DFT results

transition-state theory on optB88-vdW//r2SCAN+rVV10 (no better than guessing on published processes) run on Si(100)-(2×1) surface with two H per dimer (one on each atom) versus an amorphous SiO₂ surface with 4.1 OH sites per nm², initial uptake of SiCl4 with no inhibitor, precursor partial pressure 10 Pa (remark: r2SCAN+rVV10 missed its lab check on sticking probabilities; first steps on ideal surfaces, not a film's selectivity; one patch of a glass that a learned potential made; the limits are for a further step that takes 1 s or no time; the reference surface relaxed to a lower form; the slab has a lower form; this approach missed its lab check on selectivity; uptake on H-terminated Si may be too high) finished: lower bound on log10 of the ratio of the uptake rate on H-terminated Si to that on SiO₂ at 400 °C = -6.4, lower bound on log10 of the ratio of the uptake rate on H-terminated Si to that on SiO₂ at 500 °C = -5.4, lower bound on log10 of the ratio of the uptake rate on H-terminated Si to that on SiO₂ at 600 °C = -4.7, upper limit of log10 selectivity (ratio of uptake rates) for H-terminated Si over SiO₂ at 400 °C = -4.3, upper limit of log10 selectivity (ratio of uptake rates) for H-terminated Si over SiO₂ at 500 °C = -3.7, upper limit of log10 selectivity (ratio of uptake rates) for H-terminated Si over SiO₂ at 600 °C = -3.1